Calculated properties

Q: What does r2SCAN with HSE06 band edges give for Ce incorporated on the Sc sublattice (CeSc) in ScAl7N8 (Cm) (alloy with an ordered atomic arrangement) (remark: not checked against measurements)?
A: The E_ZPL (hole capture, initial charge 0) is 3.22 eV, the relaxation energy for hole capture in charge state 0 is 0.55 eV, the average phonon energy for hole capture in charge state 0 is 85 meV, the lower bound on the Huang–Rhys factor S for hole capture in charge state 0 is 6.5, the classical barrier height E_b for nonradiative h⁺ capture at q = 0 is 3.21 eV and the emission FWHM at 300 K for hole capture in charge state 0 is 0.53 eV.

Q: What does r2SCAN with HSE06 band edges give for a Pt interstitial defect (Pt_i) in C-type Dy2O3 (remark: a lower state may be missing)?
A: The no-phonon line energy for electron trapping by the defect in charge state +2 is 2.77 eV, the relaxation energy for electron capture in charge state +2 is 1.66 eV and the luminescence band width at 300 K for capture of an electron by the defect with charge +2 is 0.81 eV.